Computed values

amorphous HfO2 with 6.7 OH per nm², reaction O-H* + MoCp2H2 → O-MoH2(C5H5)* + CpH (MoCp2H2 = bis(cyclopentadienyl)dihydridomolybdenum), 1.19 nm² cell, gas at 10 Pa
functional: transition-state theory on r²SCAN+rVV10
remark: this method missed its lab check on sticking probabilities; one patch of a glass that a learned potential made
log10(A / s⁻¹) for the reaction from the adsorbed state at 250 °C: 12.2
log10 of the forward rate constant from the adsorbed state (s⁻¹) at 250 °C: -7.7

bare (100) face of copper, reaction Hf(NMe2)4 → C8H23HfN4* + H* (by C-H scission; Hf(NMe2)4 = tetrakis(dimethylamido)hafnium) at a full inhibitor layer of butanethiol (bound by BuSH → C4H9S* + ½ H2; 5.9 per nm²), cell footprint 1.01 nm², gas pressure set to 10 Pa
functional: transition-state theory on r²SCAN+rVV10
remark: not checked against measurements; a surface atom is drawn up, over an unknown barrier; from a constrained structure, not a true saddle; with estimated vibrations
log10(A / s⁻¹) for the reaction from the adsorbed state at 250 °C: 9.9
log10 of the forward rate constant from the adsorbed state (s⁻¹) at 250 °C: -31.2

amorphous SiO$_2$ with 4.1 OH per 100 Å² of surface, reaction O-H* + CoCp(CO)2 → O-Co(CO)2* + CpH (CoCp(CO)2 = dicarbonyl(cyclopentadienyl)cobalt) at a full inhibitor layer of bis(dimethylamino)dimethylsilane (bound by SiMe2(NMe2)2 + H* → SiC4H12N* + C2H7N; 2.1 per nm²), cell footprint 1.45 nm², gas pressure set to 10 Pa
functional: transition-state theory on r²SCAN+rVV10
remark: not checked against measurements; one patch of a glass that a learned potential made; the slab has a lower form; with estimated vibrations
log10(A / s⁻¹) for the reaction from the adsorbed state at 250 °C: 12.8
log10 of the forward rate constant from the adsorbed state (s⁻¹) at 250 °C: -8.3

clean (100) surface of TiN, reaction [C5H7O2]* + MoF6 → F* + [C5H7O2]MoF5* at a full inhibitor layer of acetylacetone (enol) (bound by Hacac → C5H7O2* + ½ H2; 3.4 per nm²), cell footprint 1.78 nm², gas pressure set to 10 Pa
functional: transition-state theory on r²SCAN+rVV10
remark: not checked against measurements; each molecule is taken to wait as the bound ion; from a constrained structure, not a true saddle; its electronic state is in doubt; the adsorbed precursor is ionized, so this holds only at about one per cell; with estimated vibrations
log10(A / s⁻¹) for the reaction from the adsorbed state at 400 °C: 10.8
log10 of the forward rate constant from the adsorbed state (s⁻¹) at 400 °C: -10.3